Formula	Symmetry	Case	Functional	Remark	Enthalpy with the P21/c phase taken as zero [meV/atom]
anatase TiO2	I41/amd	at 10 GPa	SCAN	doubtful: it includes the strain energy of another functional's geometry	67.58